We ran r2SCAN meta-GGA on an In atom (neighbours O at 2.02, 2.10, 2.12, 2.14 and 2.43 Å; nearest metal Zn at 2.89 Å; 2.45 Å from the defect) at an O vacancy (charge +2; the missing O was bonded to 2 In and 1 Zn; nearest metals Zn at 2.0 Å, In at 2.5 Å, In at 2.6 Å, Zn at 2.8 Å and Zn at 3.0 Å) in a-InGaZnO4 (cooling rate 270 K/ps) (remark: such values missed their lab check, which had only other elements; a learned potential made the glass; includes a lasting rearrangement of the glass) and found that its quadrupole coupling C_Q of ¹¹⁵In is -131 MHz and its field-gradient asymmetry η is 0.73.